Computed values

| formula | system | method | remark | result |
|---|---|---|---|---|
| clean Ru(0001) surface | reaction Co(CO)3(NO) → Co(CO)2(NO)* + CO* at a full inhibitor layer of (dimethylamino)trimethylsilane (bound by SiMe3(NMe2) → SiC5H14N* + ½ H2; 1.9 per nm²), less one molecule per cell,, 1.57 nm² cell | r2SCAN+rVV10 | an unconfirmed saddle | reacting Co···C separation at the transition state 2.19 Å; reacting Co···Ru separation at the transition state 2.48 Å; reacting C···Ru separation at the transition state 1.91 Å |
| bare W(110) | reaction C4H10N* + H2O → BuNH2 + OH* at a full inhibitor layer of butylamine (bound by BuNH2 → C4H10N* + ½ H2; 6.1 per nm²), 1.48 nm² cell, gas at 10 Pa | transition-state theory on rev-vdW-DF2//r2SCAN+rVV10 | r2SCAN+rVV10 missed its lab check on layers' densities and losses | Arrhenius activation energy of the surface reaction starting from the adsorbed state at 250 °C 0.66 eV; log k (base 10, k in s⁻¹) for the surface reaction from the adsorbed state at 250 °C 3.3; log10 γ (γ = reaction probability per collision) at 250 °C -9.4 |
| bare NiSi(010), in the setting Pnma, whose b is the shortest axis | reaction MoO2Cl2 → MoO2Cl* + Cl*, 1.13 nm² cell, gas at 10 Pa | transition-state theory on optB88-vdW//r2SCAN+rVV10 | r2SCAN+rVV10 missed its lab check on sticking probabilities; a higher saddle may lie on the way; its electronic state is in doubt; the path was followed in a higher electronic state; the saddle may be that of another motion; the slab has a lower form | log10 of the back-reaction rate constant in s⁻¹ at 250 °C -1.0 |
| bare Cu(111) | reaction HfCp2Me2 → HfC11H13* + CH3* (HfCp2Me2 = bis(cyclopentadienyl)dimethylhafnium) at a full inhibitor layer of 3-hexyne (bound by hexyne → C6H9* + ½ H2; 2.7 per nm²), 1.48 nm² cell, gas at 10 Pa | transition-state theory on r2SCAN+rVV10 | not checked against measurements; a higher saddle may lie on the way; a surface atom is drawn up, over an unknown barrier; an unconfirmed saddle; with estimated vibrations | log10 of the attempt frequency for reaction from the adsorbed state in s⁻¹ at 250 °C 12.0; log k (base 10, k in s⁻¹) for the surface reaction from the adsorbed state at 250 °C -26.1 |
| pristine TiN(100) | reaction [C4H9S]* + ZrCp(NMe2)3 → NMe2* + [C4H9S]Zr(C5H5)(NMe2)2 (ZrCp(NMe2)3 = (cyclopentadienyl)tris(dimethylamido)zirconium) at a full inhibitor layer of butanethiol (bound by BuSH → C4H9S* + ½ H2; 5.6 per nm²), less one molecule per cell,, 1.78 nm² cell, gas at 10 Pa | transition-state theory on optB88-vdW//r2SCAN+rVV10 | not checked against measurements; from a constrained structure, not a true saddle; the reference layer relaxed to a lower form; with estimated vibrations | log10 γ (γ = reaction probability per collision) at 250 °C -50.5 |
| α-cristobalite SiO2(101) with 4.9 OCH3 per nm² | Mo(CO)6 adsorbed, 1.63 nm² cell, gas at 10 Pa | transition-state theory on ωB97M-V//r2SCAN+rVV10 | not checked against measurements; a lower, reacted state exists | common logarithm of the fraction of sites occupied by the intact molecule at equilibrium at 250 °C, disregarding reactions -8.6 |
| hydroxylated (0001) face of hexagonal La₂O₃ at an areal OH density of 10.0 nm⁻² | reaction [C4H9S]* + Ru(tmm)(CO)3 → [C4H9S]Ru(tmm)(CO)2* + CO (Ru(tmm)(CO)3 = tricarbonyl(trimethylenemethane)ruthenium) at a full inhibitor layer of butanethiol (bound by BuSH + OH* → C4H9S* + H2O; 5.8 per nm²), 1.20 nm² cell, gas at 10 Pa | transition-state theory on optB88-vdW//r2SCAN+rVV10 | not checked against measurements; from a constrained structure, not a true saddle; the final products' energy is unknown; the slab has a lower form; the surface has many forms, and lower ones may exist; with estimated vibrations | log10 of net reaction events per site per second at 150 °C, disregarding competing reactions -71.5; log10 of net reaction events per site per second at 250 °C, disregarding competing reactions -58.1; log10 of net reaction events per site per second at 350 °C, disregarding competing reactions -49.0 |
| amorphous Si₃N₄ with 4.3 NH₂ and 4.3 NH per 100 Å² of surface | reaction [C8H17O3P]H* + HfCl4 → [C8H17O3P]HfCl3* + HCl at a full inhibitor layer of octylphosphonic acid (bound by OctPO3H2 + NH2* → PC8H18O3* + NH3; 4.3 per nm²), 1.16 nm² cell, gas at 10 Pa | transition-state theory on HSE06-D3(BJ)//r2SCAN+rVV10 | not checked against measurements; a chelated product may be lower; from a constrained structure, not a true saddle; its edge-sharing tetrahedra may be unusually reactive; one patch of a glass that a learned potential made; the slab has a lower form; the top may be a constrained point on the way into the layer; with estimated vibrations | log10 of net reaction events per site per second at 150 °C, disregarding competing reactions -14.3; log10 of net reaction events per site per second at 250 °C, disregarding competing reactions -11.9; log10 of net reaction events per site per second at 350 °C, disregarding competing reactions -10.2 |